First-principles data

| Compound | Symmetry | Functional | Lowest optical phonon at the zone centre (negative if imaginary) [cm⁻¹] |
|---|---|---|---|
| Ba₃La₆CoIr₂ | P3̄1m, trigonal | DFT (PBEsol) | 24.45 |